Simulation summary

| formula | space group | functional | result |
|---|---|---|---|
| Ge2 Pd1 Sc2 | P4/mbm | r²SCAN | Pd NQCC (absolute value) 63.7 MHz; highest-frequency Pd NQR line 19.1 MHz; principal EFG component Vzz at the Ge site -10.8 ×10²¹ V/m²; η of the EFG at Ge 0.44; Ge NQCC (absolute value) 51.3 MHz; highest-frequency Ge NQR line 8.41 MHz |
| As1 Cr1 O6 Pb1 | P312 | r2SCAN+U | O NQCC (absolute value) 4.34 MHz; highest-frequency O NQR line 1.19 MHz |
| Ac1 I1 Li1 N1 | R3m | r2SCAN+rVV10 | I NQCC (absolute value) 153 MHz; highest-frequency I NQR line 45.9 MHz |
| Cl6 Cu1 Rb2 V1 | P-3m1 | r2SCAN+U+rVV10 | Cu NQCC (absolute value) 36.5 MHz; highest-frequency Cu NQR line 18.3 MHz; principal EFG component Vzz at the V site 6.40 ×10²¹ V/m²; η of the EFG at V 0.00; V NQCC (absolute value) 8.04 MHz; highest-frequency V NQR line 1.72 MHz |